Simulation summary

Fe2 Sb1 Zr1 [P6₃/mmc] by GGA-PBEsol (remark: not the ground state) → bulk modulus 156 GPa
Ge1 Mn1 S4 [C2/m] by r2SCAN+rVV10 → bulk modulus 41 GPa
Al1 Ta2 W1 [P4/mmm] by DFT-LDA → bulk modulus 218 GPa
Hf1 Sc3 Zn8 [P3m1] by MACE-MPA-0 (machine-learned potential) → bulk modulus 85 GPa
Tl2LiTiCl6 [P-3m1] by SevenNet-0 (machine-learned potential) → bulk modulus 11 GPa
AuPO2 [Pm] by r2SCAN+D3(BJ) → bulk modulus 52 GPa
antiperovskite Ba₃SnO [Pm3̄m] by MACE-MPA-0 (machine-learned potential) → bulk modulus 40 GPa
Cd2 Si1 Te4 [I4̄2m], constrained to the Hg₂SiTe₄ lattice by GGA-PBEsol → bulk modulus 26 GPa
W2 Zr1 [P6₃/mmc] by HSE → bulk modulus 229 GPa
LaYTi2O6 [P4/mmm] by MACE-MPA-0 (machine-learned potential) → bulk modulus 210 GPa
Zr2ZnAl [Pmmm] by GAM → bulk modulus 108 GPa
Au8 Cd3 [C2/m], constrained to the Au₈Ag₃ lattice by GGA-PBEsol → bulk modulus 179 GPa
Co5 Ni1 Pt4 [Pmmm] by MACE-MPA-0 (machine-learned potential) → bulk modulus 233 GPa
Ba1 Li2 O4 Sn1 [I4̄2m] by rigid-ion Morse (force field) → bulk modulus 69 GPa
Ag3 Ba2 Ni1 Si2 [P3m1] by r²SCAN → bulk modulus 57 GPa
Al3 O14 Si2 Sr3 V1 [P321] by GGA-PBEsol → bulk modulus 108 GPa
Cr1 Ir2 Mn1 [P2/m] by PET-OMat-S (machine-learned potential) → bulk modulus 257 GPa
NaMgSbCl6 [P312] by r²SCAN → bulk modulus 24 GPa
Fe2 Si2 Th1 [I4/mmm] by PET-OMat-S (machine-learned potential) → bulk modulus 151 GPa
B2 PdCu [Pm-3m] by GGA-PBEsol → bulk modulus 189 GPa
Au3 Cr1 [I4/mmm] by DFT-LDA → bulk modulus 181 GPa
Ga1 La1 Zn1 [C2/m] by PET-OMat-S (machine-learned potential) → bulk modulus 51 GPa
As1 Ga1 H1 Rb1 [P6₃mc] by GGA-PBEsol → bulk modulus 35 GPa
Kr [Fm-3m], at 4 GPa by rVV10 → bulk modulus 27 GPa; vs observed: Kr (fcc, Fm-3m) at ambient pressure: bulk modulus = 3.5 GPa (0 K, adiabatic)